Computed values

r2SCAN meta-GGA run on BaSr₄Ca₂ in C2/m finished: 46 component of the elastic stiffness tensor in Voigt notation = -2.4 GPa
r2SCAN meta-GGA run on LaMg₂Pt in Cmcm finished: 44 component of the elastic stiffness tensor in Voigt notation = 34.2 GPa, 55 component of the elastic stiffness tensor in Voigt notation = 50.1 GPa, 66 component of the elastic stiffness tensor in Voigt notation = 24.6 GPa
r2SCAN+U run on MgFeScO4 in Imma finished: 11 component of the elastic stiffness tensor in Voigt notation = 275 GPa, 12 component of the elastic stiffness tensor in Voigt notation = 99.8 GPa, 13 component of the elastic stiffness tensor in Voigt notation = 130 GPa, 22 component of the elastic stiffness tensor in Voigt notation = 314 GPa, 23 component of the elastic stiffness tensor in Voigt notation = 129 GPa, 33 component of the elastic stiffness tensor in Voigt notation = 256 GPa
r2SCAN meta-GGA run on Sr2PtO3 in Immm finished: 11 component of the elastic stiffness tensor in Voigt notation = 145 GPa, 12 component of the elastic stiffness tensor in Voigt notation = 43.2 GPa, 13 component of the elastic stiffness tensor in Voigt notation = 59.1 GPa, 22 component of the elastic stiffness tensor in Voigt notation = 356 GPa, 23 component of the elastic stiffness tensor in Voigt notation = 53.1 GPa, 33 component of the elastic stiffness tensor in Voigt notation = 279 GPa
r2SCAN+rVV10 run on GeSCl2 in Pnna finished: 44 component of the elastic stiffness tensor in Voigt notation = 6.5 GPa, 55 component of the elastic stiffness tensor in Voigt notation = 3.4 GPa, 66 component of the elastic stiffness tensor in Voigt notation = 5.8 GPa
r2SCAN meta-GGA run on Er₇Au₂Te₂ in C2/m finished: 44 component of the elastic stiffness tensor in Voigt notation = 40.8 GPa, 55 component of the elastic stiffness tensor in Voigt notation = 35.7 GPa, 66 component of the elastic stiffness tensor in Voigt notation = 42.3 GPa, 15 component of the elastic stiffness tensor in Voigt notation = -0.1 GPa, 25 component of the elastic stiffness tensor in Voigt notation = 1.2 GPa, 35 component of the elastic stiffness tensor in Voigt notation = 1.4 GPa
r2SCAN meta-GGA run on HoPtGe in Pnma finished: 11 component of the elastic stiffness tensor in Voigt notation = 197 GPa, 12 component of the elastic stiffness tensor in Voigt notation = 70.5 GPa, 13 component of the elastic stiffness tensor in Voigt notation = 82.6 GPa, 22 component of the elastic stiffness tensor in Voigt notation = 240 GPa, 23 component of the elastic stiffness tensor in Voigt notation = 139 GPa, 33 component of the elastic stiffness tensor in Voigt notation = 227 GPa
r2SCAN meta-GGA run on HfNbNiSi₂ in C2/m finished: 46 component of the elastic stiffness tensor in Voigt notation = 9.1 GPa
r2SCAN meta-GGA run on BaIr₂O₆ in R3 finished: 15 component of the elastic stiffness tensor in Voigt notation = -2.5 GPa
r2SCAN meta-GGA run on MgSeO₃ in Pnma finished: 11 component of the elastic stiffness tensor in Voigt notation = 169 GPa, 12 component of the elastic stiffness tensor in Voigt notation = 43.8 GPa, 13 component of the elastic stiffness tensor in Voigt notation = 56.0 GPa, 22 component of the elastic stiffness tensor in Voigt notation = 154 GPa, 23 component of the elastic stiffness tensor in Voigt notation = 71.9 GPa, 33 component of the elastic stiffness tensor in Voigt notation = 183 GPa
r2SCAN+rVV10 run on Sc₃AsTe₃ in P2₁/m finished: 44 component of the elastic stiffness tensor in Voigt notation = 27.7 GPa, 55 component of the elastic stiffness tensor in Voigt notation = 24.6 GPa, 66 component of the elastic stiffness tensor in Voigt notation = 41.1 GPa, 15 component of the elastic stiffness tensor in Voigt notation = 0.4 GPa, 25 component of the elastic stiffness tensor in Voigt notation = 0.0 GPa, 35 component of the elastic stiffness tensor in Voigt notation = 1.0 GPa
r2SCAN meta-GGA run on Y₃Pd₇Ga₄ in C2/m finished: 11 component of the elastic stiffness tensor in Voigt notation = 179 GPa, 12 component of the elastic stiffness tensor in Voigt notation = 91.7 GPa, 13 component of the elastic stiffness tensor in Voigt notation = 99.0 GPa, 22 component of the elastic stiffness tensor in Voigt notation = 169 GPa, 23 component of the elastic stiffness tensor in Voigt notation = 109 GPa, 33 component of the elastic stiffness tensor in Voigt notation = 167 GPa
r2SCAN meta-GGA run on BaCu₂Ga₂Al in Cmcm finished: 11 component of the elastic stiffness tensor in Voigt notation = 137 GPa, 12 component of the elastic stiffness tensor in Voigt notation = 43.6 GPa, 13 component of the elastic stiffness tensor in Voigt notation = 41.7 GPa, 22 component of the elastic stiffness tensor in Voigt notation = 135 GPa, 23 component of the elastic stiffness tensor in Voigt notation = 50.6 GPa, 33 component of the elastic stiffness tensor in Voigt notation = 149 GPa
r2SCAN+U run on LiMnO(PO₄) in P1̄ finished: 11 component of the elastic stiffness tensor in Voigt notation = 226 GPa, 12 component of the elastic stiffness tensor in Voigt notation = 60.8 GPa, 13 component of the elastic stiffness tensor in Voigt notation = 60.8 GPa, 22 component of the elastic stiffness tensor in Voigt notation = 230 GPa, 23 component of the elastic stiffness tensor in Voigt notation = 77.7 GPa, 33 component of the elastic stiffness tensor in Voigt notation = 251 GPa
r2SCAN meta-GGA run on SrMnIrGe₂ in I4̄m2 finished: 11 component of the elastic stiffness tensor in Voigt notation = 160 GPa, 12 component of the elastic stiffness tensor in Voigt notation = 42.3 GPa, 13 component of the elastic stiffness tensor in Voigt notation = 54.1 GPa, 33 component of the elastic stiffness tensor in Voigt notation = 113 GPa, 44 component of the elastic stiffness tensor in Voigt notation = 64.4 GPa, 66 component of the elastic stiffness tensor in Voigt notation = 54.4 GPa
r2SCAN meta-GGA run on In₆GaSn in P1̄ finished: 44 component of the elastic stiffness tensor in Voigt notation = 8.4 GPa, 55 component of the elastic stiffness tensor in Voigt notation = 28.4 GPa, 66 component of the elastic stiffness tensor in Voigt notation = 7.8 GPa, 14 component of the elastic stiffness tensor in Voigt notation = 1.2 GPa, 15 component of the elastic stiffness tensor in Voigt notation = 5.1 GPa, 16 component of the elastic stiffness tensor in Voigt notation = -2.5 GPa
r2SCAN meta-GGA run on ZnMn₄Se₈ in F4̄3m finished: 11 component of the elastic stiffness tensor in Voigt notation = 70.8 GPa, 12 component of the elastic stiffness tensor in Voigt notation = 40.7 GPa, 44 component of the elastic stiffness tensor in Voigt notation = 31.4 GPa
r2SCAN meta-GGA run on Y₉Mg₅Pt₄ in P4/mmm finished: 11 component of the elastic stiffness tensor in Voigt notation = 75.7 GPa, 12 component of the elastic stiffness tensor in Voigt notation = 46.8 GPa, 13 component of the elastic stiffness tensor in Voigt notation = 48.8 GPa, 33 component of the elastic stiffness tensor in Voigt notation = 96.2 GPa, 44 component of the elastic stiffness tensor in Voigt notation = 41.1 GPa, 66 component of the elastic stiffness tensor in Voigt notation = 27.9 GPa
r2SCAN meta-GGA run on BaSr₂(BO₃)₂ in C2/m finished: 46 component of the elastic stiffness tensor in Voigt notation = 12.4 GPa
r2SCAN meta-GGA run on V₂Mo₈Al in C2/m finished: 44 component of the elastic stiffness tensor in Voigt notation = 99.8 GPa, 55 component of the elastic stiffness tensor in Voigt notation = 103 GPa, 66 component of the elastic stiffness tensor in Voigt notation = 93.8 GPa, 15 component of the elastic stiffness tensor in Voigt notation = 12.4 GPa, 25 component of the elastic stiffness tensor in Voigt notation = -9.4 GPa, 35 component of the elastic stiffness tensor in Voigt notation = 2.0 GPa
r2SCAN meta-GGA run on CsNaTiF₆ in Pbcm finished: 44 component of the elastic stiffness tensor in Voigt notation = 12.2 GPa, 55 component of the elastic stiffness tensor in Voigt notation = 12.0 GPa, 66 component of the elastic stiffness tensor in Voigt notation = 10.4 GPa
r2SCAN meta-GGA run on CaCu2O4 in I41/a finished: 16 component of the elastic stiffness tensor in Voigt notation = 22.4 GPa
r2SCAN meta-GGA run on CaLaO(BO₃) in Pnma finished: 44 component of the elastic stiffness tensor in Voigt notation = 23.8 GPa, 55 component of the elastic stiffness tensor in Voigt notation = 55.7 GPa, 66 component of the elastic stiffness tensor in Voigt notation = 33.4 GPa
r2SCAN meta-GGA run on BaCaPd₂In₄ in Amm2 finished: 11 component of the elastic stiffness tensor in Voigt notation = 85.9 GPa, 12 component of the elastic stiffness tensor in Voigt notation = 57.9 GPa, 13 component of the elastic stiffness tensor in Voigt notation = 28.2 GPa, 22 component of the elastic stiffness tensor in Voigt notation = 100 GPa, 23 component of the elastic stiffness tensor in Voigt notation = 38.6 GPa, 33 component of the elastic stiffness tensor in Voigt notation = 64.0 GPa
r2SCAN+rVV10 run on IrNb₉S₂₀ in P1̄ finished: 45 component of the elastic stiffness tensor in Voigt notation = 1.7 GPa, 46 component of the elastic stiffness tensor in Voigt notation = 1.9 GPa, 56 component of the elastic stiffness tensor in Voigt notation = 22.5 GPa
r2SCAN+rVV10 run on Ba₂BS₆ in P2₁/c finished: 11 component of the elastic stiffness tensor in Voigt notation = 52.9 GPa, 12 component of the elastic stiffness tensor in Voigt notation = 19.8 GPa, 13 component of the elastic stiffness tensor in Voigt notation = 18.1 GPa, 22 component of the elastic stiffness tensor in Voigt notation = 59.3 GPa, 23 component of the elastic stiffness tensor in Voigt notation = 22.0 GPa, 33 component of the elastic stiffness tensor in Voigt notation = 55.7 GPa
r2SCAN meta-GGA run on Ca₃Y₄S₈ in C2/m finished: 11 component of the elastic stiffness tensor in Voigt notation = 162 GPa, 12 component of the elastic stiffness tensor in Voigt notation = 22.9 GPa, 13 component of the elastic stiffness tensor in Voigt notation = 23.7 GPa, 22 component of the elastic stiffness tensor in Voigt notation = 159 GPa, 23 component of the elastic stiffness tensor in Voigt notation = 24.0 GPa, 33 component of the elastic stiffness tensor in Voigt notation = 156 GPa
r2SCAN meta-GGA run on LaMnAl3 in Pm-3m finished: 11 component of the elastic stiffness tensor in Voigt notation = 205 GPa, 12 component of the elastic stiffness tensor in Voigt notation = -2.3 GPa, 44 component of the elastic stiffness tensor in Voigt notation = 32.7 GPa
r2SCAN+rVV10 run on C₂₅H₃₁O₂Rh in P1 finished: 24 component of the elastic stiffness tensor in Voigt notation = 0.3 GPa, 25 component of the elastic stiffness tensor in Voigt notation = 1.5 GPa, 26 component of the elastic stiffness tensor in Voigt notation = -3.0 GPa, 34 component of the elastic stiffness tensor in Voigt notation = -4.6 GPa, 35 component of the elastic stiffness tensor in Voigt notation = -0.2 GPa, 36 component of the elastic stiffness tensor in Voigt notation = 0.7 GPa
r2SCAN meta-GGA run on Sr₂O(SO₄) in C2/m (remark: elastically unstable) finished: 44 component of the elastic stiffness tensor in Voigt notation = -25.8 GPa, 55 component of the elastic stiffness tensor in Voigt notation = 24.8 GPa, 66 component of the elastic stiffness tensor in Voigt notation = 16.9 GPa, 15 component of the elastic stiffness tensor in Voigt notation = 7.7 GPa, 25 component of the elastic stiffness tensor in Voigt notation = -1.3 GPa, 35 component of the elastic stiffness tensor in Voigt notation = -9.2 GPa
r2SCAN meta-GGA run on Sr₅Al₉ in R3̄m finished: 11 component of the elastic stiffness tensor in Voigt notation = 94.8 GPa, 12 component of the elastic stiffness tensor in Voigt notation = 23.0 GPa, 13 component of the elastic stiffness tensor in Voigt notation = 20.8 GPa, 33 component of the elastic stiffness tensor in Voigt notation = 94.8 GPa, 44 component of the elastic stiffness tensor in Voigt notation = 33.7 GPa, 14 component of the elastic stiffness tensor in Voigt notation = 8.4 GPa
r2SCAN meta-GGA run on CoPt in C2/m finished: 11 component of the elastic stiffness tensor in Voigt notation = 363 GPa, 12 component of the elastic stiffness tensor in Voigt notation = 139 GPa, 13 component of the elastic stiffness tensor in Voigt notation = 159 GPa, 22 component of the elastic stiffness tensor in Voigt notation = 411 GPa, 23 component of the elastic stiffness tensor in Voigt notation = 136 GPa, 33 component of the elastic stiffness tensor in Voigt notation = 328 GPa